r2SCAN run on Zr-doped Σ13 (510)[001] symmetric tilt grain boundary in bcc Mo, one solute atom per 0.76 nm² (remark: not checked against measurements) finished: energy change on moving the solute from a substitutional site in bulk Mo to its most stable site on either fracture surface = -1.33 eV
LAK with a full core hole on r2SCAN geometries run on amorphous Ga-Zn-O with Ga:Zn = 1:5, O atom (of a hydroxyl; neighbours Zn at 2.01 Å (which has 4 O), Zn at 2.09 Å (4 O), Zn at 2.18 Å (4 O); H at 0.969 Å; 0.97 Å from the defect) at interstitial H (charge +1; as a hydroxyl; nearest metals Zn at 2.6 Å, Zn at 2.7 Å, Zn at 2.8 Å, Zn at 3.0 Å and Zn at 3.0 Å), 1 eV broadening, energy scale calibrated to ZnO's measured peak (remark: not checked against measurements; a learned potential made the glass; includes a lasting rearrangement of the glass) finished: cross section at the 1st of 2 maxima in the O K-edge NEXAFS spectrum = 1.37 Mb, X-ray absorption cross-section σ at the 2nd of 2 O K-edge peaks = 0.43 Mb
LAK on r2SCAN geometries run on amorphous In-Ga-Zn oxide (In:Ga:Zn = 1:3:2), O atom (bonded to 3 Ga and 1 Zn; 2.98 Å from the defect) at an O vacancy holding two H (charge 0; as two H on metals; the missing O was bonded to 1 Ga and 3 Zn; nearest metals Zn at 1.7 Å, Zn at 2.0 Å, Ga at 2.3 Å, Zn at 2.9 Å and Ga at 3.2 Å) (remark: such values missed their lab check; a learned potential made the glass; the sign means little, as η is near 1) finished: ¹⁷O NMR quadrupolar coupling parameter C_Q = 2.53 MHz
spin-polarized r2SCAN+rVV10 on geometries relaxed without spin run on shorted capacitor of tetragonal (P42/nmc) Hf0.5Zr0.5O2 (100) between RuAl(110) electrodes, 8 cation planes thick, ordered alloy, clamped to the polar phase's lattice, pseudocubic indices, fourfold axis in the plane along the polar phase's long axis, CsCl-type RuAl strained to fit the film, abrupt single-domain model (remark: the same calculation in HSE06 missed its lab check) finished: average electron Schottky barrier of the top and bottom interfaces = 1.29 eV, average p-type Schottky barrier height of the two interfaces = 3.56 eV
LAK on r2SCAN geometries run on amorphous Ga-Zn-O with Ga:Zn = 2:1, O atom (bonded to 3 Ga; 3.57 Å from the defect) at interstitial H (charge -1; as a hydroxyl; nearest metals Ga at 2.3 Å, Zn at 2.4 Å, Ga at 2.5 Å, Ga at 2.5 Å and Zn at 2.7 Å) (remark: such values missed their lab check; a learned potential made the glass; metals trap two of the electrons; includes a lasting rearrangement of the glass) finished: ¹⁷O NMR quadrupolar coupling parameter C_Q = 5.99 MHz
HSE06 run on monoclinic Ga2O3, substitutional Pt on the Ga site, charge 0, spin 1/2, on the Ga site with 6 O at a mean 2.00 Å, about C1 symmetry, nucleus: Ga with 6 O at 1.89 to 2.11 Å, 3.1 Å from the atom with the most spin finished: e²qQ/h for ⁶⁹Ga = -11.5 MHz, η_EFG = 0.51, spin density integrated over the atom's Voronoi cell = 0.000 electrons, s-orbital spin population in the atom's PAW sphere = -0.001 electrons
HSE06 on r2SCAN+rVV10 geometries run on wurtzite AlN co-doped with Sr (25% of cation sites) and Hf (25% of cation sites), stress-free, one quasi-random Al24Sr12Hf12N48 cell, lowest unconstrained path found for polarization reversal in 48 formula units (remark: not checked against measurements; the path passes a structure below both polar states) finished: polarization switching barrier = 13.7 meV per formula unit
rev-vdW-DF2 run on the reaction CH2C(O)CHCHCHCH* + O* → CH2C(O)CHCHCHC* + OH* on Pt(111) (remark: not checked against measurements) finished: reaction energy at infinite separation of the adsorbed species = 0.16 eV
ωB97M-V/SMD//B3LYP-D4 run on reaction of aqueous HF with SiH(SiH3)2-H (a cluster model of silicon) that breaks the Si-H bond, 6 further explicit waters, etchant at 1 mol/L, associative path (remark: this method missed its lab check) finished: reactant-complex free energy at 25 °C, referenced to the free reactants = 29.8 kJ mol⁻¹, G(TS1) − ΣG(isolated reactants) at 25 °C (Si–F bond formation and 2 H transfers) = 77.9 kJ mol⁻¹, Gibbs free energy of the intermediate (adduct) relative to the separated reactants at 25 °C = 71.8 kJ mol⁻¹, Gibbs free energy of TS2 (Si–H bond cleavage with H transfer) relative to the separated reactants at 25 °C = 83.9 kJ mol⁻¹, product-complex free energy at 25 °C, referenced to the free reactants = -29.7 kJ mol⁻¹
HSE06 run on 4H-SiC, complex formed by C on the Si site and Si on the C site, in its lowest form at each charge (remark: not checked against measurements) finished: minimum principal component of the elastic dipole tensor, charge state +1, Fermi level at the valence band maximum (positive for expansion) = -1.1 eV, middle principal elastic dipole moment at charge +1, Fermi level at VBM (sign convention: positive expands the crystal) = 5.6 eV, most positive principal value of the elastic dipole tensor for charge state +1, Fermi level pinned at the VBM (positive for an expansive defect) = 10.4 eV
HSE06 run on MgO, complex formed by substitutional Li on the Mg site and a Mg vacancy, charge 0, spin 1/2, about C2v symmetry, nucleus: O with 5 Mg at 2.00 to 2.06 Å, 3.07 Å from the atom with the most spin, mean of 2 alike finished: smallest-magnitude principal value of the ¹⁷O hyperfine tensor = -0.56 MHz, intermediate-magnitude principal value of the ¹⁷O hyperfine tensor = -0.56 MHz, ¹⁷O principal hyperfine coupling constant (largest in magnitude) = -7.87 MHz, core-polarization contribution to the ¹⁷O isotropic hyperfine coupling constant = 1.84 MHz
rev-vdW-DF2 run on uncovered (0001) face of ruthenium, band of the antisymmetric C-H stretch of CH3 bonded to N (the 2nd highest in wavenumber of 3 such; 7 modes per cell) at the reacting site after the step Ta(NMe2)5 → Ta(NMe2)4* + NMe2*, 1.0 nm² cell (remark: the product may have lower forms) finished: mean bond length ⟨r⟩ of the stretching bonds = 1.108 angstrom